Computed values

[r²SCAN] Ta5Ru6Pt in No. 12, V_Ta⁰ center (site 2 of 3), 24-atom cell: DOS within ~0.4 eV of E_F = 0.583 states/eV per atom
[optB88-vdW] Pt2CuAl in No. 123, Ni_Cu center, 1 in 8 (remark: doubtful: it includes the strain energy of another functional's geometry): ΔE_sub = 0.09 eV